Calculated properties

A (100)-oriented surface of neodymium rhodium silicide (NdRhSi3) in No. 107 (4.2 Å film) was studied in GGA-PBEsol, where its ⟨dNN⟩ equals 2.510 angstrom, its slab thickness between the outermost nuclei equals 2.347 angstrom and its min. internuclear distance equals 2.364 angstrom. intermetallic Sr5CaZn6 (100) in No. 65 (8.0 Å film) was studied in r²SCAN, where its ⟨dNN⟩ equals 3.201 angstrom, its slab thickness between the outermost nuclei equals 5.563 angstrom and its min. internuclear distance equals 3.057 angstrom. Within r²SCAN, a (001)-oriented surface of sodium chromium fluoride (NaCrF6) in No. 225 (4.1 Å film) is found to have a ⟨dNN⟩ of 1.821 angstrom, a slab thickness between the outermost nuclei of 3.440 angstrom and a min. internuclear distance of 1.720 angstrom. A (10-10)-oriented surface of cobalt palladium antimonide (CoPdSb2) in No. 164 (6.8 Å film) was studied in r²SCAN, where its ⟨dNN⟩ equals 2.549 angstrom, its slab thickness between the outermost nuclei equals 5.469 angstrom and its min. internuclear distance equals 2.516 angstrom. Ga2NP (110) in No. 26 (15.2 Å film) was studied in HSE, where its ⟨dNN⟩ equals 2.030 angstrom, its slab thickness between the outermost nuclei equals 14.01 angstrom and its min. internuclear distance equals 1.815 angstrom. intermetallic Y8FeGa2 (110) in No. 12 (9.5 Å film) was studied in r²SCAN, where its ⟨dNN⟩ equals 2.817 angstrom, its slab thickness between the outermost nuclei equals 9.053 angstrom and its min. internuclear distance equals 2.583 angstrom. intermetallic Ni5Sn (100) in No. 65 (7.3 Å film) was studied in GGA-PBEsol, where its ⟨dNN⟩ equals 2.424 angstrom, its slab thickness between the outermost nuclei equals 5.927 angstrom and its min. internuclear distance equals 2.363 angstrom. Within r²SCAN, intermetallic MgPtPd4 (100) in No. 65 (3.9 Å film) is found to have a ⟨dNN⟩ of 2.677 angstrom, a slab thickness between the outermost nuclei of 2.536 angstrom and a min. internuclear distance of 2.664 angstrom. A (10-10)-oriented surface of zirconium palladium telluride (Zr6PdTe2) in No. 189 (20.0 Å film) was studied in r²SCAN, where its ⟨dNN⟩ equals 2.851 angstrom, its slab thickness between the outermost nuclei equals 18.30 angstrom and its min. internuclear distance equals 2.639 angstrom. Within r²SCAN, intermetallic Ru2Ni2Cu (110) in No. 139 (5.5 Å film) is found to have a ⟨dNN⟩ of 2.465 angstrom, a slab thickness between the outermost nuclei of 3.616 angstrom and a min. internuclear distance of 2.429 angstrom. intermetallic TaNbCrRu (110) in No. 99 (8.7 Å film) was studied in r²SCAN, where its ⟨dNN⟩ equals 2.591 angstrom. Ga3P2As (010) in No. 9 (5.8 Å film) was studied in HSE, where its ⟨dNN⟩ equals 2.361 angstrom, its slab thickness between the outermost nuclei equals 4.473 angstrom and its min. internuclear distance equals 2.324 angstrom. Within GGA-PBEsol, intermetallic Co4Pd3 (110) in No. 71 (10.5 Å film) is found to have a ⟨dNN⟩ of 2.460 angstrom, a slab thickness between the outermost nuclei of 8.704 angstrom and a min. internuclear distance of 2.356 angstrom. The (100) surface of TmZnSn2 in P4/nmm (4.4 Å film) was studied in GGA-PBEsol, where its ⟨dNN⟩ equals 2.765 angstrom, its slab thickness between the outermost nuclei equals 2.758 angstrom and its min. internuclear distance equals 2.620 angstrom. The (001) surface of RhPt3In in Cmcm (7.9 Å film) was studied in r²SCAN, where its ⟨dNN⟩ equals 2.734 angstrom, its slab thickness between the outermost nuclei equals 6.404 angstrom and its min. internuclear distance equals 2.702 angstrom. intermetallic Nb2NiAl3 (10-10) in No. 194 (8.9 Å film) was studied in r²SCAN, where its ⟨dNN⟩ equals 2.576 angstrom, its slab thickness between the outermost nuclei equals 7.576 angstrom and its min. internuclear distance equals 2.448 angstrom.